DFT results

Within WC, cubic Fe14CoPd in Pm-3m, no. 221 (remark: doubtful: it includes the strain energy of another functional's geometry) is found to have a Fe7Co–Fe7Pd mixing energy (Im-3m endmembers as reference) of -11.06 meV/atom.